Simulation summary

Formula & Symmetry & Theory & Result \\
\hline
MnBi$_{2}$GeS$_{6}$ & R3 & DFT (r2SCAN) & Ge 4s-band center vs. VBM (occupied states) -9.47 eV; n(Ge 4p) per atom summed over filled states 2.1; n(S 3p) per atom summed over filled states 4.7; S 3p-band center vs. VBM (occupied states) -2.78 eV \\
Y6CuTe5 & C2/m & r2SCAN+rVV10 & real dielectric function ε$_{1}$(633 nm) 3.2; imaginary relative permittivity (2nk) at 633 nm 5.8 \\
In2BiTe & Cmcm & r2SCAN+rVV10 & average partial charge on indium by Bader partitioning 0.54 e; average partial charge on bismuth by Bader partitioning -0.37 e; average partial charge on tellurium by Bader partitioning -0.71 e \\
BiLaCa$_{2}$O$_{6}$ & P2$_{1}$/c & DFT (r2SCAN) & energy above the hull (EAH) 53 meV per atom; cohesive energy (E$_{coh}$) 5.34 eV atom⁻¹; density ρ 5.89 g/cm^3; E$_{form}$ (SOC) -2.548 eV atom⁻¹ \\
MgCaS$_{2}$ & Cmcm & DFT (r2SCAN) & magnitude of C$_{Q}$(Mg) 7.40 MHz; highest Mg NQR frequency 2.22 MHz \\
AlCuCa & P$\bar{6}$2m & DFT (r2SCAN) & ε″ (interband, 0.5 eV) 76; ε″ (interband, 0.75 eV) 57; ε″ (interband, 1 eV) 25; ε″ (interband, 1.25 eV) 17; ε″ (interband, 1.5 eV) 13; ε″ (interband, 2 eV) 14 \\
GaAu$_{4}$Cu$_{8}$ & Pmm2 & DFT (r2SCAN) & resistivity–mean free path product along the worst axis 17.0 ×10⁻¹⁶ Ω m² \\
Ga$_{3}$NiMg$_{4}$ & Pmm2 & DFT (r2SCAN) & resistivity–mean free path product along the worst axis 31.8 ×10⁻¹⁶ Ω m² \\
SmPtSn & P-62m & DFT (r2SCAN) & EFG V$_{zz}$ (Sn) 8.21 ×10²¹ V/m²; EFG asymmetry parameter η at the Sn site 0.39 \\
AgTiZr$_{2}$C & P4/mmm & DFT (r2SCAN) & bulk elastic modulus 149 GPa \\
SnSc$_{4}$N$_{3}$ & P6$_{3}$/mmc & DFT (r2SCAN) & dip position in the reflection spectrum 560 nm; dip reflectance 34 % \\
La$_{2}$GeSb & Cmcm & r2SCAN+rVV10 & C$_{abs}$/V of a small sphere in water (400–700 nm) 12 μm²/μm³; C$_{abs}$/V of a small sphere in water (700–1350 nm) 6.0 μm²/μm³ \\
Rh$_{6}$B$_{2}$P & C2/m & DFT (r2SCAN) & elastic stiffness C46 -62.6 GPa \\
C4H16N10O6S & P-1 & hybrid DFT (HSE06) & calculated E$_{gap}$ 5.19 eV \\
K3InO3 & P-1 & hybrid DFT (HSE06) & calculated direct gap E$_{g}$^dir 3.40 eV; calculated E$_{g}$^SOC 3.40 eV \\
Rb2MnFe(CN)6 & R-3m & DFT (r2SCAN) & energy above the hull (EAH) 40 meV per atom; cohesive energy (E$_{coh}$) 5.47 eV atom⁻¹; density ρ 2.54 g/cm^3 \\